{"compound": "bare (110)-oriented tantalum surface", "system": "surface Ta atom (bonded to H and 10 Ta; level with the adsorbate-free surface's top heavy atom; one of 3 alike) beside reacted SiH3(NiPr2) (split into C6H14NSi (on Ta) and 3 × H (on Ta)), adsorbed at a surface density of 0.81 × 10¹⁴ per cm²", "method": "RPBE ΔSCF on r²SCAN+rVV10 geometries", "remark": "its lab check passed, but had no case like this; other products may be lower", "BE(Ta 4f7/2) relative to the Fermi edge with single-line experimental calibration [eV]": 21.85, "Ta 4f7/2 chemical shift referenced to the substrate's own Ta 4f7/2 line [eV]": 0.28}